{"compound": "Ca2CrSbO6", "space_group": "P21/c", "method": "PBEsol", "lowest optical phonon at the zone centre (negative if imaginary) [cm⁻¹]": 111.9}
{"compound": "Pt2BiSe3", "space_group": "R-3m, #166", "system": "In_Bi defect, 1 in 4", "method": "rVV10", "substitution energy [eV]": -0.60}
{"compound": "Ga3Al4As7", "space_group": "R3, #146", "system": "neutral As_Al defect (site 2 of 2), 28-atom cell, from the pure elements", "method": "MS0", "remark": "doubtful: it includes the strain energy of another functional's geometry", "formation energy [eV]": 2.83}
{"compound": "Ti2Mo", "space_group": "I4/mmm, #139", "method": "r2SCAN", "volume [Å³ per atom]": 16.4}
{"compound": "SrHfPt(100) slab", "space_group": "P4/nmm, #129", "system": "11.7 Å film", "method": "PBEsol", "surface energy [J/m²]": 1.23}
{"compound": "Hf2Mo3Si4(010) slab", "space_group": "P2_1/c, #14", "system": "13.4 Å film", "method": "PBEsol", "density of states within about 0.2 eV of the Fermi level [states/eV per atom]": 0.562}
{"compound": "MgHfBi", "space_group": "I4/mmm, #139", "system": "Zr_Hf defect, 1 in 10", "method": "mBEEF", "remark": "doubtful: it includes the strain energy of another functional's geometry", "substitution energy [eV]": -0.38}
{"compound": "CrPtNi3", "space_group": "C2/m, #12", "method": "PBEsol", "volume [Å³ per atom]": 11.5}
{"compound": "TiNb2B2(101) slab", "space_group": "P4/mbm, #127", "system": "11.5 Å film", "method": "MACE-MPA-0 (machine-learned potential)", "surface energy [J/m²]": 3.08}
{"compound": "Zr2TiV3N8", "space_group": "Cm", "method": "HSE06", "remark": "doubtful: the cell and its end members may not have kept one structure", "energy of mixing from ZrTi2N4 and ZrV2N4 in the Cmcm structure [meV/atom]": -16.85}
{"compound": "In6NP3As2", "space_group": "Cm, #8", "system": "neutral V_In defect (site 1 of 6), 36-atom cell", "method": "HSE06", "computed gap between filled and empty levels [eV]": 0.000}
{"compound": "Cs2PtIClBr2", "space_group": "Pm, #6", "method": "r2SCAN", "shear modulus (Hill average) [GPa]": 5.70, "Young's modulus (Hill average) [GPa]": 14.25, "energy of mixing from Cs2PtCl2Br2 and Cs2PtI2Br2 in the Pmm2 structure [meV/atom]": 0.163, "Poisson's ratio (Hill average)": 0.249, "longitudinal speed of sound in a polycrystal [km/s]": 1.980, "transverse speed of sound in a polycrystal [km/s]": 1.144}